First-principles data

| compound | symmetry | method | electrons per atom (filled shells, Ba 5p) | band centre from the valence band top (filled shells, Ba 5p) [eV] | electrons per atom (filled shells, Hg 5d) | band centre from the valence band top (filled shells, Hg 5d) [eV] | electrons per atom (filled shells, O 2p) | band centre from the valence band top (filled shells, O 2p) [eV] |
|---|---|---|---|---|---|---|---|---|
| BaHg2O2Cl2 | P4/mbm | DFT-r2SCAN | 5.9 | -10.72 | 9.8 | -5.36 | 5.2 | -2.11 |